crystal	case	theory	remark	result
Pca2_1 ZrO2 (010) slab in vacuum (6 cation layers)	c as polar axis, peroxo groups on both surfaces from 2 additional O per 27 Å² on each	PBEsol on r2SCAN+rVV10 geometries	not checked against measurements; the bare film is only metastable	E_ads per O bound as peroxide (vs. bare film + O2, negative if favorable) 0.036 eV
freestanding (100)-oriented antipolar Pbca HfO2 thin film with a thickness of 6 cation layers	indexed with a = 10.0 Å, b = 5.2 Å, c = 5.0 Å, 2 × (O → 2 F) per 26 Å² surface cell on each side	one-shot HSE06 on r2SCAN+rVV10 orbitals and geometries	not checked against measurements; the bare film is only metastable	formation energy of the F-substituted slab from the clean slab and HF with loss of H2O, per O replaced by 2 F (negative if favourable) -2.392 eV; ionisation potential shift relative to the clean slab (measured from the bulk valence band maximum, averaged over the two faces) -0.09 eV
Pca2_1 Hf0.5Zr0.5O2 (100) slab in vacuum (6 cation layers)	spontaneous polarization along c, Hf/Zr/Hf/Zr plane sequence, top and bottom surfaces each with 1 HCl added per 26 Å²	one-shot HSE06 on r2SCAN+rVV10 orbitals and geometries	not checked against measurements; the bare film is only metastable	E_ads per HCl on the clean slab (negative if exothermic) -1.356 eV